When CoCl2 (R-3m) is measured, the refractive index is 1.51 (at 630 nm). When CdCl2-type CoCl2 (structure optimized with r2SCAN+rVV10+U) is calculated with r2SCAN+U+rVV10 with independent particles and HSE06's gap, at 589 nm, the refractive index is 1.92 and the birefringence is 0.0710.
When Sr2AlNbO6 [Fm-3m] is calculated with revPBE+D3 (remark: of the electrons alone, at long wavelengths), the refractive index is 2.14 and the birefringence is 0.000.
When ZnF2 (P42/mnm) is measured, the refractive index is 1.497 (rutile, single crystal). We ran hybrid DFT (HSE06) on rutile ZnF2 [P4_2/mnm] (geometry: r2SCAN) (remark: on the structure from r²SCAN, of the electrons alone, at long wavelengths) and found that its refractive index is 1.52 and its birefringence is 0.0307.
When Nd2Ti2O7 [P2_1] is calculated with r2SCANh (remark: of the electrons alone, at long wavelengths), the refractive index is 2.19 and the birefringence is 0.0916.
In the lab, ZnGeP2 (I-42d) shows a refractive index of 3.1 (chalcopyrite, mid-infrared) and a size of the birefringence of 0.039 (single crystal, positive (ne > no)). We ran HSE06+D3 on chalcopyrite ZnGeP2 [I-42d] (remark: of the electrons alone, at long wavelengths) and found that its refractive index is 3.09 and its birefringence is 0.0287.
We ran HSE06+D3 on Ba2ZnWO6 [Fm-3m] (remark: of the electrons alone, at long wavelengths) and found that its refractive index is 2.07 and its birefringence is 0.000.
When LiMgVO4 [Cmcm] is calculated with revPBE+D3 (remark: of the electrons alone, at long wavelengths), the refractive index is 1.89 and the birefringence is 0.0222.
Measurements on SnTe (Fm-3m) find a refractive index of 6.5. We ran hybrid DFT (HSE06) on rock-salt SnTe [Fm-3m] (on the r2SCAN structure) (remark: on the structure from r²SCAN, of the electrons alone, at long wavelengths) and found that its refractive index is 6.53 and its birefringence is 0.000.
In experiments on SrMoO4 (I41/a), the refractive index is 1.91 (at 589 nm). When tetragonal SrMoO4 (geometry: r2SCAN) is calculated with r2SCAN with independent particles and HSE06's gap, at long wavelengths, the refractive index is 1.98 and the birefringence is 0.0438.
Experiment gives AlSb (F-43m) a refractive index of 3.4 (zincblende, 300 K). When zinc blende AlSb is calculated with DFT (PBE) (remark: of the electrons alone, at long wavelengths), the refractive index is 3.46 and the birefringence is 0.000.
We ran RPBE on HgIn2Te4 [I-42m] (remark: of the electrons alone, at long wavelengths) and found that its refractive index is 3.24 and its birefringence is 0.0508.
In the lab, Na2MoO4 (Fd-3m) shows a refractive index of 1.714. When Na2MoO4 [Fd-3m] is calculated with HSE06+D3 (remark: of the electrons alone, at long wavelengths), the refractive index is 1.66 and the birefringence is 0.000.
Experiment gives ZrSiO4 (I41/amd) a refractive index of 1.923 (zircon, at 589 nm, approximate) and a size of the birefringence of 0.055 (zircon, single crystal, visible). We ran DFT (PBEsol) on zircon (ZrSiO4) (geometry: r2SCAN) (remark: on the structure from r²SCAN, of the electrons alone, at long wavelengths) and found that its refractive index is 2.05 and its birefringence is 0.0533.
Experiment gives Sb2Se3 (Pnma) a refractive index of 4.05 (at 1550 nm, crystalline state, ellipsometry). We ran r2SCAN+D3 on orthorhombic Sb2Se3 [Pnma] (remark: of the electrons alone, at long wavelengths) and found that its refractive index is 3.87 and its birefringence is 1.11.
Measurements on K2CrO4 (Pnma) find a refractive index of 1.7261 (tarapacaite, anisotropic crystal). When K2CrO4 [Pnma] is calculated with PBE0 (remark: of the electrons alone, at long wavelengths), the refractive index is 1.59 and the birefringence is 0.0166.
When Gd2CuO4 [I4/mmm] (on the r2SCAN structure) is calculated with r2SCAN with independent particles and r2SCAN's gap (remark: at long wavelengths), the refractive index is 2.72 and the birefringence is 0.849.